SnGeSSe [Pm], +2% biaxial strain in the (001) plane, other dimensions held | rev-vdW-DF2 | orientationally averaged effective hole mass (harmonic average) 0.502 m₀ | E(ε) − E(0) 4.833 meV atom⁻¹ | average in-plane stress (tensile positive) 1.619 GPa
α-cristobalite gallium phosphate | DFT (LDA) | orientationally averaged effective hole mass (harmonic average) 3.422 m₀
Cs6OCl4 [R-3c], -1% uniaxial strain along [0001] | DFT (PBEsol) (remark: doubtful) | orientationally averaged effective hole mass (harmonic average) 4.835 m₀
BaSrTi2O6 [P4/mmm], +3% biaxial strain in the (001) plane, other dimensions held | DFT (r2SCAN) (remark: doubtful) | orientationally averaged effective hole mass (harmonic average) 1.210 m₀